Experiment gives TiO2 (rutile, P42/mnm) a formation enthalpy of -944.6 kJ/mol (298.15 K). Within r2SCAN+rVV10, TiO2-II in Pbcn is found to have a formation energy from the elements of -3.38 eV atom⁻¹.